First-principles data

Calculations on a surface Cu atom (bonded to H and O; 0.9 Å below the adsorbate-free surface's top heavy atom) beside reacted SiH2(NEt2)2 (split into C8H21N2Si (on Cu and O) and H (on Cu)) on clean Cu2O(111) surface (surface coverage 0.81 nm⁻²) with PBEsol ΔSCF on r2SCAN+rVV10 geometries (remark: its lab check passed, but had no case like this; another termination may be more stable; the surface is metastable, as it has a lower form; includes a rearrangement of the slab; other products may be lower; less sure for a transition metal in a compound) yield a core-level Cu 2p3/2 binding-energy shift (relative to the substrate's own line) of 0.47 eV.